Simulation summary

Q: What does r2SCAN molecular dynamics give for a recoiling As atom in cubic gallium arsenide (F-43m) (4-fold coordinated by Ga, 144 atoms in the cell, 0 K, knock-on direction ≈3° from [110] and 33° from an outward bond vector, As atom 4.0 Å ahead and 0.2 Å off that line)?
A: The maximum displacement of the primary knock-on atom after a recoil of 15.7 eV is 3.51 Å.

Task: estimate the RPBE//rev-vdW-DF2 result for the reaction SiH4* + F* → SiH3* + HF* on Si-terminated tetragonal WSi2(112) precovered with 16.9 F per nm² (1.24 nm² cell) (remark: the surface itself rearranges; the layer rearranges into a lower form than its reference; the layer has a lower arrangement that the search missed; the layer rearranges into a higher form than its reference, and a lower one may exist; may include a further rebuilding of the surface).
Answer: activation barrier with respect to the separately adsorbed reactants 3.10 eV

Q: What does RPBE on r2SCAN geometries give for Sn replacing B (SnB) in hexagonal hafnium diboride (P6/mmm) (rich limits from the elemental reference phases or the onset of spontaneous vacancy formation, neglecting secondary compound phases) (remark: not checked against measurements; may not be converged with the cell's size)?
A: The heat of solution of bulk tin at the Hf-rich limit is 6.48 eV and the heat of solution of bulk tin at the B-rich limit is 7.95 eV.

Task: estimate the HISS result for an O vacancy near the interface of amorphous HfO2 on amorphous Al2O3 (1.9 Å into the amorphous Al2O3 from interface 1, at a site bonded to 3 Al, Fermi level at the VBM of amorphous HfO2, against O2 molecules) (remark: one site in one model; not converged with the cell's size; a lower structure may be missing; not checked against measurements).
Answer: defect formation energy in charge state +2 -2.63 eV

Q: What does ωB97M-V/SMD//B3LYP-D4 give for the reaction of the SiGe model cluster Ge(SiH3)3-SiH3 with HF2⁻ and NH4⁺ in water that breaks the Ge–Si bond (direct reaction with 1 M pre-associated etchant without forming an adduct, 3 extra explicit solvent waters) (remark: this method missed its lab check)?
A: The reactant-complex free energy at 25 °C, referenced to the free reactants is 29.1 kJ mol⁻¹, the Gibbs energy of the transition state relative to the separated reactants (Ge-F forms, Si-F forms, Ge-Si breaks and H transfer, 25 °C) is 183.2 kJ/mol and the relative free energy of the product complex (PC) at 25 °C, with the sum of the isolated reactants set to zero is 32.0 kJ mol⁻¹.

Task: estimate the HSE06 result for a Hf–vacancy defect pair (HfIn–VO) in c-indium(III) oxide (at the In site with 6 O neighbors (average distance 2.19 Å), spin moment 1 μB in the +2 charge state and 0 μB in the +1 charge state) (remark: the pair isn't bound at some charges; from an extrapolated curve; such values missed their lab check).
Answer: E(q = +1, Req of q = +2) − E(q = +1, Req of q = +1) 0.57 eV and SHR in charge state +1, from the geometry of charge state +2 25

Q: What does DD-r2SCAN give for Bi replacing Si (BiSi) in sinoite (disilicon dinitride oxide) (total spin moment of 1 μB in the -2 charge state and 0 μB in the -3 charge state, with a metastable structure in the -2 charge state) (remark: it has rearranged away from the named sites; one charge is never the lowest (negative U); the same atoms are lower as another defect; such values missed their lab check)?
A: The vertical absorption energy for exciting an electron from the defect at charge -3 to the conduction band is 2.95 eV and the vertical luminescence energy for valence-band hole capture, initial defect charge -3 is 5.10 eV.

Task: estimate the r2SCAN result for Mo at the Σ7(321)[-111] symmetric tilt GB in fcc Ir (substituted for Ir, areal solute concentration 3.62 atoms/nm²) (remark: the solute's site lies off the boundary plane).
Answer: shortest molybdenum-iridium distance 2.61 Å, Bader charge of the Mo solute 1.20 e and solute-induced expansion normal to the boundary (relative to the clean boundary) 0.01 Å

Task: estimate the r2SCAN+rVV10 result for the band of the O-H stretch of OH bonded to two Hf (one mode per cell) at the reacting site before the step O-H* + O-MoO2Cl* → (O)2MoO2* + HCl (earlier: MoO2Cl2 binds at O-H and loses Cl as HCl) on hydroxylated m-HfO2(001) with 7.6 bridging OH/nm² (1.1 nm² per periodic cell).
Answer: d_avg of the bonds involved in the stretching mode 0.960 Å and Cartesian harmonic force constant k coupling the two atoms along their bond 50.6 eV/Å²

Q: What does HSE06-D3(BJ)//r2SCAN+rVV10 give for a neutral In atom on Si's site in biaxially strained H-passivated Si(001)-2×1 (ε = −1.5%) (A_cell = 2.29 nm²) (remark: its k-points omit Γ, so the gap may be too wide)?
A: The calculated gap of the thin slab with its surface states (with In in the top atomic layer, without that site's H) is 1.62 eV, the highest occupied level of the slab (with In in the top atomic layer, without that site's H, relative to vacuum) is -5.08 eV and the lowest unoccupied level of the slab (with In in the top atomic layer, without that site's H, relative to vacuum) is -3.46 eV.

Task: estimate the HSEsol result for Os at a substitutional site (OsGe) in diamond-cubic germanium (Fd-3m) (lowest formation energy configuration for each q).
Answer: relaxation volume at charge -1, Fermi level at the top of the valence band -1.8 Å³, trace of the relaxation volume tensor for q = -1, EF at the CBM -9.6 Å³, lowest (most negative or least positive) strain derivative of the formation energy among defect orientations, (001) biaxial tension, charge state -1, Fermi level at the valence band maximum -21 meV/%, (dE_f/dε_∥)_max over orientations, (001) biaxial strain, tension positive, q = -1, EF = E_VBM 27 meV/%, lowest slope of formation energy vs. tensile strain among defect orientations, uniaxial stress along [110], charge -1, Fermi level at the valence band maximum -43 meV/% and maximum strain derivative of the defect formation energy over orientations, uniaxial tension along [110], charge state -1, Fermi level at the VBM 23 meV/%

Q: What does LAK on r2SCAN geometries give for an O atom (bonded to 2 In and 2 Zn; 3.63 Å from the defect) at an O vacancy holding one H (charge +1; as H on metal; the missing O was bonded to 3 In and 1 Zn; nearest metals Zn at 2.0 Å, In at 2.3 Å, In at 2.4 Å, In at 2.8 Å and In at 2.8 Å) in amorphous 5:1:6 indium-gallium-zinc oxide (remark: such values missed their lab check; a learned potential made the glass)?
A: The ¹⁷O quadrupole coupling constant (C_Q) is 2.42 MHz.

Task: estimate the r2SCAN ΔSCF on r2SCAN+rVV10 geometries result for a Cl atom (in Cl3W; bonded to W, and to Si of the surface; one of 2 alike) of reacted WCl5 (split into Cl3W (on Si) and 2 × Cl (on Si)) on bare (100)-oriented silicon surface with asymmetric dimers in a primitive (2×2) pattern (surface concentration Γ = 0.85 nm⁻²) (remark: its lab check passed, but had no case like this; other products may be lower).
Answer: Cl 2p3/2 binding energy (referenced to the vacuum level of the adsorbate-free surface, calibrated to one measured line) 204.85 eV

Task: estimate the HSE06 result for Ni replacing Zr (NiZr) in monoclinic zirconium dioxide (spin-polarized, total moment 2 μB at charge state -2 and 1 μB at charge state -3) (remark: the carrier changes its orbital on the way; one vibration describes it poorly; such barriers missed their lab check, and real ones can be far lower).
Answer: classical electron-capture energy barrier from the crossing of the configuration-coordinate curves, initial charge -2 0.45 eV

Q: What does G0W0 from r2SCAN + r2SCAN relaxation energies give for Pt replacing B (PtB) in zinc-blende boron arsenide (remark: spin-orbit coupling matters here, and is left out; less sure for a partly filled d or f shell; not converged with the cell's size; not checked against measurements)?
A: The (0/+) donor level above the valence band is 0.59 eV and the (−/0) acceptor level above the valence band is 1.37 eV.

Task: estimate the DD-r2SCAN result for Co replacing Al (CoAl) in α-aluminum oxide (total spin moment of 2 μB in the 0 charge state and 3 μB in the -1 charge state, with a metastable structure in the 0 charge state) (remark: a lower electronic state was found).
Answer: (−/0) acceptor level above the valence band 3.13 eV and (−/0) acceptor level below the conduction band 7.02 eV